DFT results

Crystal, Space group, System, Theory, Remark, Result
buckled-dimer p(2×2) phase of the clean Si0.5Ge0.5 (100) face, -, "reaction BCl3 → BCl2* + Cl*, 1.22 nm² surface unit cell", r2SCAN+rVV10, not checked against measurements; one random arrangement of the alloy, ΔE_r for forming the adsorbed products from the non-interacting reactants -1.95 eV
S substituting for Al at the metastable form of the coincidence interface of Al-terminated θ-CuAl2(001) with Ta-terminated WC-type TaN(0001), -, "one solute atom per 1.08 nm², with TaN strained 0.1% and -3.7% to fit a 3:15 surface-cell match at 15° rotation", DFT-r2SCAN, "not checked against measurements; an idealized interface, with no sites tried inside the TaN; the clean interface may be only metastable; the fracture surfaces are metastable; the host has moments that may be an artifact; the conductor would break within itself first", energy to move a solute from a substitutional site in bulk CuAl2 to the CuAl2 fracture surface (negative if bound) -3.46 eV
"Si(100)-(2×1) with two Cl atoms per dimer, one at each end", -, "N atom (bonded to 2 C, and to Si of the surface) of intact adsorbed imidazole, surface concentration Γ = 0.85 nm⁻²", r2SCAN on r2SCAN+rVV10 geometries, a bond of the surface opens, "Bader atomic charge q(N) in the electronic ground state -1.55 e; final-state Bader charge of N, including the core-hole charge -1.34 e; extra electrons in the adsorbate's Bader volumes with the core hole relative to the ground state (overestimate of charge transfer) 0.25"
"AlN(0001) with 0.75 ML NH2 and 0.25 ML NH3 on the surface Al atoms, after the reaction N-H* + MoOCl4 → N-MoOCl3* + HCl", -, "reaction MoOCl3* + H2 → MoHOCl2* + HCl, in-plane cell area 1.00 nm², pressure of the gas 10 Pa", transition-state theory on rev-vdW-DF2//r2SCAN+rVV10, not checked against measurements; the polar slab has an unscreened field; the precursor's own reaction is doubtful; the reference surface relaxed to a lower form, "log10 of the site-normalized net reaction rate in s⁻¹ at 150 °C, with competing channels neglected -10.4; log10 of the site-normalized net reaction rate in s⁻¹ at 250 °C, with competing channels neglected -7.4; log10 of the site-normalized net reaction rate in s⁻¹ at 350 °C, with competing channels neglected -5.4; log10 of the site-normalized net reaction rate in s⁻¹ at 450 °C, with competing channels neglected -4.0"
α-quartz SiO2, P3221, "B on Si's site next to Mg on Si's site, charge 0, C1 symmetry, local vibrational mode: the 2nd highest of 4", RPBE at r2SCAN's lattice, "its lab check passed, but had no case like this", harmonic frequency ω 1290 cm⁻¹
GaN(0001) with a 3:4 ratio of adsorbed F to top-layer Ga, -, surface Ga atom (bonded to 3 N and 2 F; 1.8 Å below the surface's top heavy atom; one of 3 alike), HSE06 ΔSCF on r2SCAN+rVV10 geometries, "its lab check passed, but had no case like this; the slab has an unscreened polarization field; the slab's own field lowers the top's lines by roughly 0.2 eV against the substrate's", Ga 2p3/2 binding energy shift relative to the substrate peak 0.78 eV
InGaZnO4 in a low-density amorphous state at 5.53 g/cm³, -, "O atom (bonded to 3 In and 1 Zn; 3.25 Å from the defect) at an O vacancy holding two H (charge +2; as one H on metal and a hydroxyl; the missing O was bonded to 3 In and 1 Ga; nearest metals Ga at 1.9 Å, In at 2.3 Å, In at 2.4 Å, In at 2.6 Å and In at 3.5 Å)", DFT-r2SCAN, such values missed their lab check; a learned potential made the glass; includes a lasting rearrangement of the glass, oxygen-17 quadrupolar coupling C_Q -1.64 MHz; asymmetry parameter of the nuclear quadrupole interaction 0.30
"OH-covered monoclinic HfO2(-111) (2.3 terminal OH nm⁻², 2.3 bridging OH nm⁻²)", -, "band of the rock of CH3 bonded to Si (the highest in wavenumber of 3 such; 3 modes per cell) at the reacting site after the step O-H* + SiMe3(NMe2) → O-SiMe3* + HNMe2, 1.3 nm² supercell", r2SCAN+rVV10, such values missed their lab check in r2SCAN+rVV10; the product may have lower forms, ω_harm (lowest mode of the band) 833 cm⁻¹; harmonic wave number of the uppermost mode in the band 849 cm⁻¹
H2 adsorbed on the clean W(110) surface, -, "coverage 0.88 per nm², reacted: split into 2 × H (on W), 1 H-H bond opened", RPBE, the same calculation in r2SCAN+rVV10 missed its lab check; other products may be lower, "ΔE_ads, reactive, from the gas phase (exothermic < 0) -1.28 eV"
SbCl4 + Cl channel of gas-phase SbCl5 dissociation, -, -, CCSD(T)//ωB97X-D3(BJ), not checked against measurements, BDE(0 K) 2.54 eV
H-doped Σ7 (321)[-111] symmetric tilt grain boundary of fcc Cu, -, segregant areal density 1.05 nm^-2, DFT-PBEsol, the same calculation in r2SCAN missed its lab check, energy change on moving the solute from its most stable bulk Cu site to the most stable segregation site (negative if bound) -0.15 eV
perovskite (CaTiO3)_8 cell with 2 H inserted interstitially and 1 of the Ca sites left empty, -, "stress-free P1 cell, most stable ordering found, pseudocubic frame with a ≤ b ≤ c", r2SCAN+rVV10, not checked against measurements; includes local shifts around the defects, mean polar off-centring of titanium along the a axis 0.028 Å; mean Ti polar displacement along the b axis 0.039 Å; mean polar displacement Δ_Ti along c 0.100 Å
"thermal ALD of Ir on Ir(211) from IrF6, then H2", -, "doses: 10 Pa for 2 s then 100 Pa for 10 s, with 5 s purges", a mean-field microkinetic model on RPBE//rev-vdW-DF2 (worse than guessing on published processes), "this model missed its lab check; every site acts as a step edge in the model; etching; that may be false, as this functional puts deposition too far uphill", net number of Ir atoms deposited per unit area per cycle at 100 °C -440 atoms/nm²; net number of Ir atoms deposited per unit area per cycle at 200 °C -5400 atoms/nm²; net number of Ir atoms deposited per unit area per cycle at 300 °C -4500 atoms/nm²; net number of Ir atoms deposited per unit area per cycle at 400 °C -4400 atoms/nm²
a-In–Ga–Zn–O with cation ratio In:Ga:Zn = 1:1:4, -, "Zn atom (bonded to 4 O; 2.48 Å from the defect) at an O vacancy (charge 0; the missing O was bonded to 1 In, 1 Ga and 1 Zn; nearest metals Ga at 1.4 Å, In at 1.8 Å, Zn at 2.5 Å, In at 3.5 Å and In at 3.5 Å)", HSE06 on r2SCAN geometries, such values missed their lab check; a learned potential made the glass, zinc-67 quadrupolar coupling C_Q 19.8 MHz
polar Pca2₁ phase of HfO2 with 6.25 cat.% Ti, -, "biaxially strained (-2%) (111) film, one Hf30Ti2O64 special quasi-random supercell, monodomain state, direction 1 the long axis and direction 3 the polar axis, with P measured from fluorite", r2SCAN+rVV10, not checked against measurements, e33 -1.75 C m⁻²; e31 -1.40 C m⁻²; e32 -1.66 C m⁻²; e15 -0.20 C m⁻²; e24 0.75 C m⁻²
bixbyite indium sesquioxide, "Ia-3, No. 206", "phosphorus at the oxygen position (P_O), q = +5, P relaxed off-site to a vacancy–interstitial-like geometry, no electron–phonon scattering, defect density 1e20 cm⁻³", r2SCAN + T-matrix and Boltzmann transport, "this method missed its lab check on dopants that give free carriers; the defect's scattering is probably a little low; rough, as an atom is too loosely held to be harmonic", mean defect-induced phonon scattering rate at 0.5 THz 8.6 ns⁻¹; mean defect-induced phonon scattering rate at 1 THz 140 ns⁻¹; mean defect-induced phonon scattering rate at 1.5 THz 180 ns⁻¹; mean defect-induced phonon scattering rate at 2 THz 140 ns⁻¹; mean defect-induced phonon scattering rate at 3 THz 200 ns⁻¹; mean defect-induced phonon scattering rate at 4 THz 170 ns⁻¹
reaction Rh(EtCp)(cod)* + O* → Rh(cod)* + cyclo[C(CH2CH3)(O)CHCHCHCH]* on Rh(211), -, "cod: 1,5-cyclooctadiene", rev-vdW-DF2, this method puts whole depositions too far uphill, ΔE_r (each adsorbed species calculated separately) -0.72 eV
F on O's site in amorphous In-Ga-Zn oxide (In:Ga:Zn = 3:2:1), -, "at an O site originally bonded to Ga at 1.89 Å, Zn at 1.94 Å, In at 2.18 Å, In at 2.49 Å", HISS, a learned potential made the glass; not checked against measurements; one site in one model, reaction energy ΔE for V_O (charge 0) + ½F2 → filled site (charge +1) with E_F at the conduction band minimum (negative if favourable) -4.75 eV; reaction energy ΔE for V_O (charge +2) + ½F2 → filled site (charge +1) with E_F at the conduction band minimum (negative if favourable) -5.45 eV
Σ5 (310)[001] symmetric tilt grain boundary in CsCl-type NiAl, -, -, LAK + Landauer transport, the same calculation in r2SCAN missed its lab check on pure metals' clean boundaries, RA product 0.594 fΩ m²; mean electron reflection probability 37.2 %; G/A (Landauer) 0.6264 ×10¹⁵ S/m²
non-crystalline SiC hydrogenated to 42 at.% H (cell formula Si40C44H60), -, "reaction Si-CH3 + H2O → Si-OH + CH4 of one molecule with one Si-CH3 bond, averaged over 3 representative bonds", rev-vdW-DF2 on r2SCAN+rVV10 geometries, the same calculation in r2SCAN+rVV10 missed its lab check on reaction energies; the glass is a bond-switching model, "reaction energy (relative to the gas-phase molecule and pristine glass, by-product in the gas phase, negative if exothermic) -1.19 eV"
deprotonation of C2H4N3⁺ to C2H3N3 and H⁺ in aqueous solution, -, "ligand, in any protonation state: 1,2,3-triazole", ωB97M-V/SMD//B3LYP-D4 with 12 explicit outer waters plus a DLPNO-CCSD(T) correction found without them, the method's mean absolute error on like measurements is 1.0 log units, "dissociation constant (pKa, 25 °C) -0.1"
W monovacancy in a freestanding 2H-phase WTe2 monolayer, -, -, dielectric-dependent range-separated hybrid r2SCAN, the defect holds the carrier little better than the perfect sheet does; a charge is only barely stable; such values missed their lab check, ε(2−/−) − E_v 1.85 eV; E_c − ε(2−/−) 0.05 eV; vacuum-referenced (-1/-2) charge transition level -3.35 eV
alpha-aluminium oxide, "R-3c, No. 167", "fluorine at the oxygen position (F_O), defect charge +1, concentration 1e20 cm⁻³, carrier-phonon scattering not included", PBEsol (partly with r2SCAN force constants) + T-matrix and Boltzmann transport, the same calculation in r2SCAN missed its lab check on dopants that give free carriers, mode-averaged phonon scattering rate at 2 THz due solely to defect-induced mass disorder 0.00096 ns⁻¹; mode-averaged phonon scattering rate at 3 THz due solely to defect-induced mass disorder 0.0050 ns⁻¹; mode-averaged phonon scattering rate at 4 THz due solely to defect-induced mass disorder 0.016 ns⁻¹; mode-averaged phonon scattering rate at 6 THz due solely to defect-induced mass disorder 0.099 ns⁻¹; mode-averaged phonon scattering rate at 8 THz due solely to defect-induced mass disorder 0.25 ns⁻¹; mode-averaged phonon scattering rate at 12 THz due solely to defect-induced mass disorder 4.7 ns⁻¹
"HCOOH adsorbed on Ru(0001), with a quarter layer of O in hcp hollows (2×2)", -, "coverage 0.99 per nm², intact", r2SCAN+rVV10, -, surface preparation energy (distortion to the adsorption geometry) 0.06 eV; deformation energy of the adsorbate 0.17 eV; adsorbate-surface interaction energy E_int at the adsorbed geometry -1.52 eV; non-local dispersion part of the adsorption energy -0.27 eV; change in zero-point energy upon adsorption 0.03 eV; harmonic wavenumber of the highest-frequency adsorbate mode 3081 cm⁻¹